Computed values

When cubic Pb2ScNbO6 (Fm-3m) is calculated with GGA-PBEsol, the calculated density is 8.114 g/cm3, the average nearest-neighbor distance is 2.164 Å, the a is 8.096 Å and the ⟨d_NN⟩ (Sc site, 6-fold coordination) is 2.070 Å.
When Zr2LaNaO6 (Fm-3m) is calculated with GGA-PBE (remark: doubtful), the volume per atom is 14 Å³/atom.
When beta-AlGaO3 (C2/m) (+2.4% biaxial strain in the (010) plane) is calculated with GGA-PBE, the a is 12.46 Å, the cell length b is 2.961 Å, the c-axis length is 5.924 Å, the calculated density is 4.539 g/cm3, the average nearest-neighbor distance is 1.889 Å and the distance from aluminum to the closest atom in its first coordination shell is 1.907 Å.
When Ti4CaSe8 (R-3m) is calculated with r²SCAN+rVV10 (remark: doubtful: it includes the strain energy of another functional's geometry), the formation enthalpy is -1.5 eV/atom.
When NbVLi2O6 (R-3) (on the lattice of Li2TaNbO6) is calculated with PBE+U (remark: doubtful: a control may not isolate what it is meant to, or may not be quite as described), the computed direct gap E_g,dir is 1.574 eV.
We ran GGA-PBE on Nb2S5 (P2/m) (at 4 GPa) and found that its volume per atom is 23 Å³/atom.
We ran r²SCAN on NbSrPS6 (P312) (remark: doubtful) and found that its D(E) averaged from about 0.2 eV below to about 0.2 eV above E_F is 0.065 states/eV per atom.
When Mg4Hg2SeSTe4 (C2) is calculated with r²SCAN, the CBM effective mass is 0.16 m_0.
We ran SCAN on FeNi3 (P-6m2) and found that its computed bandgap is 0.0 eV.
When TiZrO4 (I-4m2) (+2% biaxial strain in the (001) plane) is calculated with PBEsol+D3(BJ)-ATM, the directional harmonic mean hole mass ⟨1/m_h*⟩⁻¹ is 2.195 m_0, the E_strained − E_unstrained is 8.468 meV/atom and the average of the two in-plane principal stresses (tension taken as positive) is 5.417 GPa.
When GaInPSb (P3m1) (+1% biaxial strain in the (0001) plane) is calculated with PET-MAD-S 1.6 (machine-learned potential) (remark: without LO-TO splitting), the ω_max(Γ) is 304 cm-1.
When PbCdSnTe3 (Cm) (+4.5% uniaxial strain along [100], other dimensions held) is calculated with GGA-PBEsol, the E_strained − E_unstrained is 12.24 meV/atom and the σ (uniaxial, tension positive) is 2.174 GPa.
When cubic GaP is calculated with PBE0, the computed direct gap E_g,dir is 3.099 eV. As measured, GaP (F-43m) has a smallest direct gap of 2.76 eV (E0 transition).
When SnHfO4 (R-3m) is calculated with GGA-PBEsol, the formation enthalpy is -2.5 eV/atom.
We ran GGA-PBEsol on SnGe6SeTe6 (Cm) (+4.5% uniaxial strain along [100], other dimensions held) and found that its CBM effective mass is 0.22 m_0.
We ran MACE-MPA-0 (machine-learned potential) on Pt4S5Se3 (Cm) and found that its bulk elastic modulus is 56 GPa.
We ran PET-OMat-S (machine-learned potential) on Y2GeMoS8 (I-4m2) and found that its Voigt–Reuss–Hill shear modulus is 20.41 GPa, its Hill-averaged Young's modulus is 53.80 GPa, its stiffness matrix element C11 is 81.11 GPa, its stiffness matrix element C12 is 15.83 GPa, its stiffness matrix element C13 is 35.87 GPa and its stiffness matrix element C33 is 126.8 GPa.
We ran LDA on AlSnCuAs2 (Pmmm) (remark: doubtful) and found that its volume per atom is 22 Å³/atom.
When Ni6Ir2GeSi7 (Pm) (+1% biaxial strain in the (001) plane) is calculated with r²SCAN, the D(E) averaged from about 0.4 eV below to about 0.4 eV above E_F is 0.254 states/eV per atom, the E_strained − E_unstrained is 2.386 meV/atom and the average of the two in-plane principal stresses (tension taken as positive) is 2.971 GPa.
When LiAgH3 (R3c) is calculated with PET-MAD-S 1.6 (machine-learned potential), the bulk elastic modulus is 48 GPa.
When ZrBa2Si2O8 (P4bm) is calculated with MACE-MPA-0 (machine-learned potential), the softest optical mode frequency at q = 0 (negative if unstable) is 28.09 cm-1.
When BC8 Ge is calculated with GFN1-xTB (tight binding), the D(E) averaged from about 0.2 eV below to about 0.2 eV above E_F is 0.176 states/eV per atom and the E − E(P43212) is -13.72 meV/atom.
We ran GGA-PBEsol on Cs2AgInBr3Cl3 (Cmcm) and found that its formation enthalpy is -1.4 eV/atom.
We ran r²SCAN on WMoN2 (Pmm2) (+1.5% uniaxial strain along [100]) and found that its volume per atom is 10 Å³/atom.